With r²SCAN+rVV10 on rev-vdW-DF2 geometries, we obtain for an ordered monolayer of the thiol C11H24OS (R-SH → RS* + ½ H2, R = 11-hydroxyundecyl) on clean Cu(100) (remark: this kind of calculation missed its lab check; without the metal adatoms that real thiolates bind) a surface coverage that minimizes the energy per molecule (out of 3.94, 4.51 and 5.26) of 3.94 molecules/nm².
Calculations on an ordered monolayer of the thiol C6H6S (R-SH → RS* + H*, R = phenyl, H* on a surface anion) on bare monoclinic HfO2(001) with rev-vdW-DF2 (remark: this kind of calculation missed its lab check; at one density or more, includes a rearrangement of the surface) yield a packing density with the lower energy per molecule (2.53 vs. 3.79) of 2.53 molecules/nm².
Calculations on an ordered monolayer of the thiol C6H5F9S (R-SH → RS* + H*, R = 1H,1H,2H,2H-perfluorohexyl, H* on a surface anion) on bare α-Al2O3(0001) with BEEF-vdW on rev-vdW-DF2 geometries (remark: this kind of calculation missed its lab check) yield a surface coverage that minimizes the energy per molecule (out of 2.04, 2.56 and 3.41) of 2.04 molecules/nm².
Calculations on an ordered monolayer of the thiol C2H6S (R-SH → RS* + H*, R = ethyl, H* on a surface anion) on WO3(001) (monoclinic, clean surface) with BEEF-vdW on rev-vdW-DF2 geometries (remark: this kind of calculation missed its lab check; at one density or more, protons moved, so the layer isn't quite the equation's product) yield a packing density with the lower energy per molecule (1.84 vs. 3.69) of 3.69 molecules/nm².